Simulation summary

Calculations on triclinic Zn4TeSSe2 (P1, No. 1) with DFT (r2SCAN) yield a directional harmonic mean hole mass ⟨1/mh*⟩⁻¹ of 0.324 m_e and an energy measured from that of the Pm ordering with an unlike-pair fraction of 62% of -4.094 meV atom⁻¹.
With vdW-DF-cx, we obtain for Ruddlesden-Popper strontium orthotitanate (+1% biaxial strain in the (001) plane) a directional harmonic mean hole mass ⟨1/mh*⟩⁻¹ of 1.465 m_e, a strain energy Es of 2.185 meV atom⁻¹ and an average in-plane normal stress (+ tensile, − compressive) of 2.677 GPa.